* Ba<sub>2</sub>Ru<sub>2</sub>Ge<sub>2</sub>C (C2/m): DFT (r2SCAN) V<sub>zz</sub>(Ba) -4.21 ×10²¹ V/m², Ba quadrupolar asymmetry parameter η<sub>Q</sub> 0.79, absolute value of the nuclear quadrupole coupling constant of barium 24.0 MHz, max. NQR freq. (Ba) 13.2 MHz, V<sub>zz</sub>(Ru) 3.87 ×10²¹ V/m², Ru quadrupolar asymmetry parameter η<sub>Q</sub> 0.86
* Ho<sub>2</sub>Ti<sub>2</sub>O<sub>7</sub> pyrochlore: r2SCAN shifted to the HSE06 gap direct optical absorption onset E<sub>onset</sub> at 10 μm⁻¹ 4.74 eV, α<sub>direct</sub> at λ = 589 nm 0.00 per μm, ideal PCE at 0.5 μm absorber thickness (direct transitions only) 0.0 %